{"formula": "ordered Sr0.5Ca0.5F2", "sg": "P4/mmm", "xc": "r2SCAN meta-GGA", "electron density of states mass [m_e]": 0.59, "effective density of conduction states at 300 K [per cm³]": 1.1e+19, "distance to the next conduction band [eV]": 1.18, "hole mass [m_e]": 3.0, "hole density of states mass [m_e]": 5.4, "effective density of valence states at 300 K [per cm³]": 3.1e+20}
{"formula": "ScZr3Sn2C2", "sg": "P3m1", "xc": "r2SCAN meta-GGA", "resistivity times mean free path along worst axis [×10⁻¹⁶ Ω m²]": 33.1}
{"formula": "Ca3Ni4Si4", "sg": "I-43m", "xc": "r2SCAN meta-GGA", "mean Bader basin volume (Ca) [Å³]": 13.3, "mean Bader basin volume (Ni) [Å³]": 15.6, "mean Bader basin volume (Si) [Å³]": 20.2}
{"formula": "C22H20N2O3", "sg": "P1", "xc": "r2SCAN+rVV10 shifted to the HSE06 gap", "onset of direct absorption at 1 per μm [eV]": 3.16, "computed onset above band gap [eV]": 0.00, "onset of direct absorption at 10 per μm [eV]": 4.82, "direct absorption at 589 nm [per μm]": 0.00, "efficiency of an ideal solar cell 0.5 μm thick by direct absorption [%]": 0.6}